Simulation summary

Crystal & Symmetry & Case & Functional & Remark & Mean lateral strain ε_lat [%] \\
\hline
As1 Ba1 Cd1 F1 & P4/nmm, #129 & uniaxially strained by -1.5% along [001] & DFT (PBEsol) & - & 0.411 \\
Cd4 Mg1 S8 Zn3 & P3m1, #156 & uniaxially strained by +0.8% along [0001] & DFT (r2SCAN) & - & -0.249 \\
SnB2VO6 & R-3 & -0.8% uniaxial strain along [0001] & hybrid DFT (HSE06) & - & 0.156 \\
NaLaTi2O6 (sodium lanthanum titanate) & P4/mmm, #123 & uniaxially strained by +0.8% along [110] & DFT (r2SCAN) & - & -0.206 \\
Be1 Mg2 Te5 Zn2 & I-4m2, #119 & uniaxially strained by -1.6% along [110] & hybrid DFT (HSE06) & - & 0.573 \\
δ′-dititanium nitride & I4_1/amd, #141 & uniaxially strained by +1.2% along [001] & DFT (r2SCAN) & - & -0.201 \\
YPt2B2C (yttrium platinum borocarbide) & I4/mmm, #139 & uniaxially strained by +2% along [001] & DFT (r2SCAN) & - & -0.490 \\
C1 N3 Ti2 Zr2 & R3m, #160 & uniaxially strained by -1.2% along [0001] & DFT (r2SCAN) & - & 0.316 \\
alpha-arsenic & - & uniaxially strained by -2% along [1-100] & r²SCAN+D3(BJ) & - & 1.074 \\
VZnGa2 & I-4m2 & +1.2% uniaxial strain along [001] & DFT (r2SCAN) & - & -0.183 \\
Pt1 S4 Sn1 & P-4m2, #115 & uniaxially strained by +3% along [001] & hybrid DFT (HSE06) & - & -0.793 \\
Ba1 Fe1 O8 S2 & P-3m1, #164 & uniaxially strained by -0.75% along [0001] & hybrid DFT (HSE06) & - & 0.175 \\
Ga5 Ni2 Rh1 Ru2 & R-3m, #166 & uniaxially strained by +0.5% along [0001] & DFT (r2SCAN) & - & -0.148 \\
Ge1 Ir2 Si1 Zr1 & I4mm, #107 & uniaxially strained by -1.5% along [001] & DFT (r2SCAN) & - & 0.445 \\
Nb3 V1 & Cmcm, #63 & uniaxially strained by -3% along [001] & DFT (r2SCAN) & - & 1.218 \\
Pb1 Se1 Sn1 Te1 & P4mm, #99 & uniaxially strained by +1.5% along [001] & DFT (PBEsol) & - & -0.085 \\
In5 N4 P1 & R3m, #160 & uniaxially strained by -1% along [11-20] & DFT (r2SCAN) & - & 0.310 \\
Co1 Ni3 Pt2 Si6 & P4mm, #99 & uniaxially strained by -1% along [110] & DFT (r2SCAN) & - & 0.199 \\
B11 TiAu & - & uniaxially strained by -0.8% along [001] & DFT (r2SCAN) & - & 0.317 \\
rhombohedral zinc germanate & - & uniaxially strained by -2% along [0001] & hybrid DFT (HSE06) & - & 0.623 \\
Cd2Hg2ZnSe5 & I-4m2 & +2% uniaxial strain along [001] & hybrid DFT (HSE06) & - & -0.816 \\
Ag3 Co1 Sc4 & P4/mmm, #123 & uniaxially strained by +3.6% along [001] & DFT (PBEsol) & - & -1.503 \\
α-boron oxide & - & uniaxially strained by +1.5% along [0001] & DFT (r2SCAN) & - & -0.070 \\
1T-zirconium ditelluride & P-3m1, #164 & uniaxially strained by -2% along [11-20] & r²SCAN+D3(BJ) & - & 0.405 \\
Ni3 Sn1 & P6_3/mmc, #194 & uniaxially strained by +1% along [0001] & DFT (r2SCAN) & - & -0.272 \\
hexagonal lanthanum oxysulfide & P-3m1, #164 & uniaxially strained by -1% along [1-100] & DFT (r2SCAN) & - & 0.315 \\
TaS2 (tantalum disulfide) & R-3m, #166 & uniaxially strained by -2% along [0001] & r²SCAN+D3(BJ) & - & 0.138 \\
Au1 Ba1 Mg1 & P-62m, #189 & uniaxially strained by -1.5% along [11-20] & DFT (r2SCAN) & - & 1.222 \\
Pt2 S2 Se4 Ta1 & P3m1, #156 & uniaxially strained by -1% along [11-20] & r²SCAN+D3(BJ) & - & 0.395 \\
Ru3AlCo3 & R3m & -3.6% uniaxial strain along [0001] & DFT (PBEsol) & not the ground state & 0.970 \\
15R-silicon carbide & - & uniaxially strained by -1.6% along [1-100] & DFT (r2SCAN) & - & 0.226 \\
Ge3 Mo5 & I4/mcm, #140 & uniaxially strained by +1.5% along [001] & DFT (r2SCAN) & - & -0.360 \\